{"compound": "Hf2TiAgN", "space_group": "P4/mmm", "method": "DFT-r2SCAN", "interband part of Im ε(ω) at a photon energy of 3 eV": 16, "interband part of Im ε(ω) at a photon energy of 5 eV": 7.2}
{"compound": "Fe4Al3", "space_group": "I4/mmm", "method": "DFT-r2SCAN", "interband part of Im ε(ω) at a photon energy of 0.5 eV": 71, "interband part of Im ε(ω) at a photon energy of 0.75 eV": 59, "interband part of Im ε(ω) at a photon energy of 1 eV": 46, "interband part of Im ε(ω) at a photon energy of 1.25 eV": 36, "interband part of Im ε(ω) at a photon energy of 1.5 eV": 32, "interband part of Im ε(ω) at a photon energy of 2 eV": 18}
{"compound": "Y4Rh7Sn6", "space_group": "Im-3m", "method": "DFT-r2SCAN", "interband part of Im ε(ω) at a photon energy of 0.5 eV": 50, "interband part of Im ε(ω) at a photon energy of 0.75 eV": 30, "interband part of Im ε(ω) at a photon energy of 1 eV": 18, "interband part of Im ε(ω) at a photon energy of 1.25 eV": 20, "interband part of Im ε(ω) at a photon energy of 1.5 eV": 30, "interband part of Im ε(ω) at a photon energy of 2 eV": 24}
{"compound": "Ti2NbN3", "space_group": "Immm", "method": "DFT-r2SCAN", "interband part of Im ε(ω) at a photon energy of 3 eV": 2.3, "interband part of Im ε(ω) at a photon energy of 5 eV": 5.5}
{"compound": "AuGa2", "space_group": "Fm-3m", "method": "DFT-r2SCAN", "interband part of Im ε(ω) at a photon energy of 0.5 eV": 65, "interband part of Im ε(ω) at a photon energy of 0.75 eV": 35, "interband part of Im ε(ω) at a photon energy of 1 eV": 27, "interband part of Im ε(ω) at a photon energy of 1.25 eV": 20, "interband part of Im ε(ω) at a photon energy of 1.5 eV": 17, "interband part of Im ε(ω) at a photon energy of 2 eV": 19}
{"compound": "Sc3SiN", "space_group": "P4/mbm", "method": "DFT-r2SCAN", "interband part of Im ε(ω) at a photon energy of 0.5 eV": 21, "interband part of Im ε(ω) at a photon energy of 0.75 eV": 17, "interband part of Im ε(ω) at a photon energy of 1 eV": 20, "interband part of Im ε(ω) at a photon energy of 1.25 eV": 16, "interband part of Im ε(ω) at a photon energy of 1.5 eV": 12, "interband part of Im ε(ω) at a photon energy of 2 eV": 10}
{"compound": "Y4Au3In", "space_group": "P4/mmm", "method": "DFT-r2SCAN", "interband part of Im ε(ω) at a photon energy of 0.5 eV": 79, "interband part of Im ε(ω) at a photon energy of 0.75 eV": 37, "interband part of Im ε(ω) at a photon energy of 1 eV": 22, "interband part of Im ε(ω) at a photon energy of 1.25 eV": 14, "interband part of Im ε(ω) at a photon energy of 1.5 eV": 12, "interband part of Im ε(ω) at a photon energy of 2 eV": 11}
{"compound": "LaAg8In3", "space_group": "P3m1", "method": "DFT-r2SCAN", "interband part of Im ε(ω) at a photon energy of 3 eV": 6.8, "interband part of Im ε(ω) at a photon energy of 5 eV": 3.7}
{"compound": "La2Ir4ZnAs3", "space_group": "P-4m2", "method": "DFT-r2SCAN", "interband part of Im ε(ω) at a photon energy of 0.5 eV": 33, "interband part of Im ε(ω) at a photon energy of 0.75 eV": 19, "interband part of Im ε(ω) at a photon energy of 1 eV": 25, "interband part of Im ε(ω) at a photon energy of 1.25 eV": 22, "interband part of Im ε(ω) at a photon energy of 1.5 eV": 18, "interband part of Im ε(ω) at a photon energy of 2 eV": 17}
{"compound": "Ag4Au", "space_group": "C2/m", "method": "DFT-r2SCAN", "interband part of Im ε(ω) at a photon energy of 0.5 eV": 76, "interband part of Im ε(ω) at a photon energy of 0.75 eV": 20, "interband part of Im ε(ω) at a photon energy of 1 eV": 7.3, "interband part of Im ε(ω) at a photon energy of 1.25 eV": 3.6, "interband part of Im ε(ω) at a photon energy of 1.5 eV": 2.0, "interband part of Im ε(ω) at a photon energy of 2 eV": 0.89}
{"compound": "Os2MnAl", "space_group": "Fm-3m", "method": "DFT-r2SCAN", "interband part of Im ε(ω) at a photon energy of 3 eV": 27, "interband part of Im ε(ω) at a photon energy of 5 eV": 11}
{"compound": "L21 Ni2MnGa", "method": "DFT-r2SCAN", "interband part of Im ε(ω) at a photon energy of 0.5 eV": 7.1, "interband part of Im ε(ω) at a photon energy of 0.75 eV": 7.7, "interband part of Im ε(ω) at a photon energy of 1 eV": 11, "interband part of Im ε(ω) at a photon energy of 1.25 eV": 6.1, "interband part of Im ε(ω) at a photon energy of 1.5 eV": 7.7, "interband part of Im ε(ω) at a photon energy of 2 eV": 13}
{"compound": "Ca4AgZn3", "space_group": "R-3m", "method": "DFT-r2SCAN", "interband part of Im ε(ω) at a photon energy of 3 eV": 7.3, "interband part of Im ε(ω) at a photon energy of 5 eV": 3.8}
{"compound": "BaNi3Al2", "space_group": "P6/mmm", "method": "DFT-r2SCAN", "interband part of Im ε(ω) at a photon energy of 3 eV": 11, "interband part of Im ε(ω) at a photon energy of 5 eV": 6.7}
{"compound": "Sc8SiSe4S3", "space_group": "R-3m", "method": "DFT-r2SCAN", "interband part of Im ε(ω) at a photon energy of 0.5 eV": 30, "interband part of Im ε(ω) at a photon energy of 0.75 eV": 7.7, "interband part of Im ε(ω) at a photon energy of 1 eV": 10, "interband part of Im ε(ω) at a photon energy of 1.25 eV": 16, "interband part of Im ε(ω) at a photon energy of 1.5 eV": 7.5, "interband part of Im ε(ω) at a photon energy of 2 eV": 5.9}
{"compound": "Y3Ni4In2", "space_group": "C2/m", "method": "DFT-r2SCAN", "interband part of Im ε(ω) at a photon energy of 0.5 eV": 96, "interband part of Im ε(ω) at a photon energy of 0.75 eV": 46, "interband part of Im ε(ω) at a photon energy of 1 eV": 28, "interband part of Im ε(ω) at a photon energy of 1.25 eV": 20, "interband part of Im ε(ω) at a photon energy of 1.5 eV": 19, "interband part of Im ε(ω) at a photon energy of 2 eV": 17}